Calculated properties

At the DFT-PBE level, Ni6As2P in P-6, no. 174 (remark: doubtful: it includes the strain energy of another functional's geometry) shows an energy of mixing from Ni2P and Ni2As in the P-62m structure of 3.588 meV/atom.
According to DFT (r2SCAN), Ni6AsP2 in P-6, no. 174 (remark: doubtful: it includes the strain energy of another functional's geometry) has an energy of mixing from Ni2P and Ni2As in the P-62m structure of -15.17 meV/atom.